Computed values

formula	case	method	remark	total spin magnetisation in charge state -1 [μ_B]	shortest bond length of the O atom, to Si, charge state -1 [Å]	net atomic charge on the O atom from IAO population analysis, charge state -1 [e]	maximum Hirshfeld spin moment on a single atom (C), charge state -1 [μ_B]
interstitial O near the interface of SiO$_2$ on the polar faces of 4H-SiC	2.0 Å into the amorphous SiO2 from interface 2, the C face, (000-1), of 4H-SiC against SiO2, bonded to 1 O + 1 Si at charge 0, bonded to 2 Si at charge -2	DFT-HSE06	one site in one model; its rebonding leaves an atom further out short of a bond; its depth differs with its charge	1	1.560	-0.93	0.59